Within PW6B95-D3(BJ)//ωB97X-D3(BJ), the product-complex minimum on the gas-phase potential energy surface for MoO2Br2 + SiH(NH2)3 → MoH(O)2Br + SiBr(NH2)3 (singlet; second reactant: a molecular model of a hydride on nitride; surface modeled: silicon nitride) (remark: not checked against measurements) is found to have an enthalpy at 298 K relative to the separated reactants of -79.9 kJ/mol. Within ωB97M-V//ωB97X-D3(BJ), gaseous Mo(CO)(N2)⁻ (quartet, anion of: carbonyl(dinitrogen)molybdenum) (remark: the doublet is spin-contaminated, so the true gap may differ much; a ground state's spin is unsure; spin-contaminated) is found to have an electronic energy of the doublet relative to the quartet of 0.07 eV. Within r2SCAN-D4 on a saddle from the learned potential OrbMol-v2, the gas-phase ligand exchange Cu(acac)2 + AlCl3 → Cu(acac)Cl + Al(acac)Cl2 (acac: acetylacetonate) (remark: not checked against measurements; DFT didn't confirm this saddle) is found to have a transition-state electronic energy relative to the separated reactants (doublet path) of -110.8 kJ/mol. A surface Al atom (bonded to 9 Al, and to W of the adsorbate; level with the adsorbate-free surface's top heavy atom; Al-Al 2.76 to 2.86 Å, Al-adsorbate W 2.55 Å) beside reacted WF6 (split into F5W (on Al) and F (on Al)) on adsorbate-free Al(111) (surface coverage 0.91 nm⁻²) was studied in r2SCAN on r2SCAN+rVV10 geometries (remark: other products may be lower), where its Bader charge of Al (ground state) equals 0.43 e and its Bader charge of Al (with the core hole, counting its charge) equals -1.35 e. Within HSE06 (relaxed in HSE06), a-In-Ga-Zn-O (In:Ga:Zn = 2:2:1) containing an H_i defect (number of atoms: 168, sample index: 1) (remark: a learned potential made the glass; the activation energy is too high, to judge by measurements) is found to have a long-range migration barrier from the deepest site (charge +1) of 1.38 eV. tetragonal (P42/nmc) ZrO2 with Al on 6.25% of the cation sites and Ta on 6.25% of the cation sites (clamped to the polar phase's (001) plane at 0% biaxial strain, in its own lowest orientation, one quasi-random Zr28Al2Ta2O64 cell) was studied in r2SCAN+rVV10 (remark: not checked against measurements; the tetragonal cell is distorted, and is tetragonal only on average), where its shortest edge of the pseudocubic cell equals 5.019 Å, its middle edge of the pseudocubic cell equals 5.067 Å and its longest edge of the pseudocubic cell equals 5.273 Å. Within r2SCAN meta-GGA, the O-site N dopant in amorphous InGaZnO (In/Ga/Zn = 2/3/1) (net defect charge 0, nitrogen forming bonds of 1.89 and 2.04 Å to gallium and 2.15 Å to indium) (remark: a learned potential made the glass) is found to have a Bader charge of that N of -1.12 e. An O atom (bonded to 2 Ga and 1 Zn at 1.85 to 2.01 Å) in amorphous Ga-Zn-O with Ga:Zn = 1:2 (quenched, defect-free, sample ID 2) was studied in HSE06 on r2SCAN geometries (remark: such values missed their lab check; a learned potential made the glass), where its quadrupole coupling C_Q of ¹⁷O equals 5.14 MHz. The 12 non-hydroxyl O atoms (those within 4 Å of the defect) at interstitial H (charge +1; as a hydroxyl; nearest metals In at 2.5 Å, Ga at 2.7 Å, In at 2.7 Å, In at 2.9 Å and Ga at 2.9 Å) in In-Ga-Zn oxide (amorphous, 2:1:2 metal atomic ratio) was studied in r2SCAN meta-GGA (remark: not checked against measurements; a learned potential made the glass; without the cell's charged background, about 0.2 eV higher per unit of positive charge), where its mean initial-state O 1s binding-energy shift (relative to the same atoms without the defect) equals 0.13 eV. Within r2SCAN+rVV10, MoOCl4 on α-cristobalite SiO2(101) with 4.9 single silanols per nm² (undissociated, 0.61 molecules/nm²) (remark: this method missed its lab check) is found to have an adsorption energy (negative if bound) of -0.94 eV. Within CCSD(T)//PBE0-D3(BJ), the gas-phase reaction Al2H2(CH3)4 → 2 AlH(CH3)2 (remark: not checked against measurements) is found to have a dissociation enthalpy at 298 K of 144.8 kJ/mol. thermal ALD of RhAl on Al/Rh-terminated RhAl(110) from Rh(acac)(CO)2, then AlH(CH3)2 (doses: 10 Pa for 2 s then 100 Pa for 10 s, with 5 s purges, acac: acetylacetonate) was studied in a mean-field microkinetic model on rev-vdW-DF2 (worse than guessing on published processes) (remark: this model missed its lab check; the model has no sink for the precursor's carbon, so any that stays limits growth; saturation is unsure, as dense layers rebuild the surface; the cycles deposit an excess of the co-reactant's metal, with solid C favoured; the co-reactant alone keeps depositing its own metal), where its net Al growth per cycle (300 °C) equals 23 atoms/nm², its net Rh growth per cycle (300 °C) equals 0.00 atoms/nm², its net Al growth per cycle (400 °C) equals 470 atoms/nm² and its net Rh growth per cycle (400 °C) equals 0.00 atoms/nm². Within r2SCAN+rVV10 on r2SCAN geometries, an interstitial Cu atom in low-density a-SiO2 (charge state +1, averaged over cells) (remark: not checked against measurements; the glass is a bond-switching model) is found to have a barrier to migrate 10 Å from its lowest site of 0.83 eV. Within r2SCAN-D4//ωB97X-D3(BJ), gaseous SnCl3(NHMe) (name: trichloro(methylamido)tin) (remark: not checked against measurements; the ion is at best metastable) is found to have an adiabatic ionization energy of 8.62 eV. Within r2SCAN + SOC + Boltzmann transport with a constant mean free path, Li2LaTa2O7 in I4/mmm, no. 139 (geometry optimized at the r²SCAN level) (remark: not checked against measurements) is found to have a transverse orbital magnetoresistance Δρ/ρ (averaged over three axes, with field times mean free path at 100 T nm) of 0.33 %, a transverse orbital magnetoresistance Δρ/ρ (averaged over three axes, with field times mean free path at 1000 T nm) of 21 %, a longitudinal orbital magnetoresistance Δρ/ρ (averaged over three axes, with field times mean free path at 100 T nm) of 0.069 % and a longitudinal orbital magnetoresistance Δρ/ρ (averaged over three axes, with field times mean free path at 1000 T nm) of 2.0 %. ZrI4 in C2/c was studied in rev-vdW-DF2 (remark: not checked against measurements; has imaginary modes), where its harmonic enthalpy of formation at 298 K (from solid Zr and I2 gas at 1 bar) equals -1.230 eV/atom.